First-principles data

When PtTi2Zn2 (I4/mmm, #139) is calculated with DFT-r2SCAN, the mean Bader atomic volume of titanium is 10.9 Å^3, the mean Bader atomic volume of platinum is 21.2 Å^3 and the mean Bader atomic volume of zinc is 16.2 Å^3.
We ran DFT-r2SCAN on Na3O4Zn2 (Pnnm, #58) and found that its mean Bader atomic volume of sodium is 8.1 Å^3, its mean Bader atomic volume of zinc is 10.7 Å^3 and its mean Bader atomic volume of oxygen is 16.2 Å^3.
When C4N5Rb (P21/c, #14) is calculated with DFT-r2SCAN, the mean Bader atomic volume of rubidium is 27.8 Å^3, the mean Bader atomic volume of carbon is 9.4 Å^3 and the mean Bader atomic volume of nitrogen is 18.3 Å^3.
We ran DFT-r2SCAN on Y3In2Al (P4/mmm) and found that its mean Bader atomic volume of yttrium is 18.3 Å^3, its mean Bader atomic volume of indium is 33.5 Å^3 and its mean Bader atomic volume of aluminum is 30.5 Å^3.